DFT results

LiAlO2 [I-42d] by r2SCAN meta-GGA → K<sub>0</sub> 103 GPa
hexagonal Fe<sub>3</sub>MnTi<sub>2</sub> [P6<sub>3</sub>/mmc] by r2SCAN+DMFT at 600 K with a fixed double counting, paramagnetic → DMFT bandgap E<sub>g</sub> in the PM phase 0.0 eV, DMFT instantaneous local magnetic moment 2.19 Bohr magnetons
Ca3Ni2 [C2/m] by r2SCAN meta-GGA → crystal density 3.19 g/cm^3, cohesive energy (E<sub>coh</sub>) 3.16 eV/atom, N(E<sub>F</sub>) 0.448 per eV per atom
InGeTe3 [P-31m] by r2SCAN+rVV10 → crystal density 5.94 g/cm^3, energy relative to competing phases -25 meV per atom, cohesive energy (E<sub>coh</sub>) 3.11 eV/atom
orthorhombic AgAlSeTe [I2<sub>1</sub>2<sub>1</sub>2<sub>1</sub>], wavelength: 589 by HSE06 with independent particles, at long wavelengths → zero-frequency refractive index n(0) from HSE06 bands in the IPA 2.51, HSE06 independent-particle birefringence in the long-wavelength limit 0.038
triclinic Fe<sub>13</sub>Ge<sub>2</sub> [P-1] by GGA-PBEsol → shear modulus of elasticity 88 GPa, Young's modulus E 231 GPa
orthorhombic CV<sub>3</sub>Zr [Pnma] by r2SCAN+DMFT at 600 K with a fixed double counting → magnetic-ion share of the DMFT DOS at the gap edge where that share is smaller (0 if gapless or if a wide band sets the gap) 0.00 %
orthorhombic Co<sub>5</sub>FeGa<sub>6</sub> [Immm] by r2SCAN meta-GGA → average volume per atom 11.8 A^3/atom
monoclinic Br<sub>2</sub>Ca<sub>3</sub>O<sub>6</sub>Te<sub>2</sub> [C2/m] by diffusion Monte Carlo on cohesion (with LDA's fixed nodes) → DMC cohesive energy 4.40 eV/atom
rhombohedral O<sub>6</sub>VY<sub>3</sub> [R-3] by the RPA on the spins' coupling (on r2SCAN+U's orbitals) (remark: too small to rank the orders) → FM stabilisation energy in the random-phase approximation (RPA) 0.0 meV per magnetic atom
scheelite-type hafnium germanate by HSE06 hybrid DFT → computed band gap 6.21 eV
cubic CoGaMnRh [F-43m] by r2SCAN meta-GGA → shear modulus of elasticity 83 GPa, Young's modulus E 214 GPa